DFT results

r2SCAN run on NaInTiF6 in P312 finished: a-axis length = 5.674 Å, calculated density = 3.227 g/cm3, mean NN distance = 2.020 Å
PET-OMAD-S (machine-learned potential) run on SrCd3C4N8 in R-3m finished: B0 = 83 GPa
PBEsol+D3(BJ) run on BaAg2SnS4 in I222 (remark: doubtful: it includes the strain energy of another functional's geometry) finished: formation energy per atom = -0.84 eV per atom
r2SCAN+SOC run on CsYTl2I6 in R3 finished: formation energy per atom = -1.41 eV per atom
r2SCAN run on YScCdAg in P4mm (remark: doubtful) finished: phonon contribution to the basal-plane electrical resistivity at 300 K = 30.11 uOhm cm, EPC constant λ = 0.435, electron mean free path λ (300 K) = 3.928 nm
PET-OMat-S (machine-learned potential) run on TiMnGa in I4mm finished: VRH shear modulus G = 72.41 GPa, isotropic Young's modulus in the Voigt–Reuss–Hill (VRH) scheme = 187.2 GPa, elastic stiffness c11 = 231.7 GPa, elastic stiffness c12 = 122.2 GPa, elastic stiffness c13 = 111.5 GPa, elastic stiffness c33 = 206.3 GPa
LDA run on KGaSnS4 in I-4, +1.5% biaxial strain in the (001) plane, other dimensions held finished: energy difference ΔE with respect to the unstrained lattice = 2.107 meV per atom, mean in-plane stress (negative in compression) = 0.843 GPa
mBEEF run on MgYPt4 in F-43m, on the lattice of MgYNi4 finished: calculated VBM–CBM gap = 0.00 eV
PBEsol+D3(BJ) run on stannite Cu2HgGeS4 in I-42m (remark: doubtful: the gap is so narrow that the bands may be crossed or inverted) finished: calculated lowest direct bandgap = 0.031 eV; vs expt.: Cu2HgGeS4 (high-temperature orthorhombic, Pmn21): band gap 1.6 eV
MS0 run on Cu3AuAl4 in P4/mmm finished: average DOS within approximately ±0.2 eV of the Fermi level = 0.288 states/eV per atom
HSE06 run on Mg3STe2 in Imm2 finished: calculated VBM–CBM gap = 2.83 eV
r2SCAN run on ordered Rb1.5K0.5O in P-4m2 finished: lowest Γ-point phonon frequency excluding acoustic modes (imaginary reported as negative) = 41.23 cm^-1